First-principles data

non-crystalline SiO2 bearing 4.1 surface OH groups per nm², reaction O-H* + O-Al(OH)2* → (O)2Al(OH)* + H2O (condensation; following O-H* + AlMe3 → O-AlMe2* + CH4 and then O-AlMe2* + H2O → O-AlMe(OH)* + CH4 and then O-AlMe(OH)* + H2O → O-Al(OH)2* + CH4; the grafted Al is bonded to one O and one OH of the surface), 1.45 nm² cell / transition-state theory on RPBE//r²SCAN+rVV10 (remark: not checked against measurements; one patch of a glass that a learned potential made; the products lie above the transition state) / log₁₀ k at 100 °C (barrier crossing, k in s⁻¹): 5.3 / log₁₀ k at 200 °C (barrier crossing, k in s⁻¹): 6.8 / log₁₀ k at 300 °C (barrier crossing, k in s⁻¹): 7.8 / log₁₀ k at 400 °C (barrier crossing, k in s⁻¹): 8.5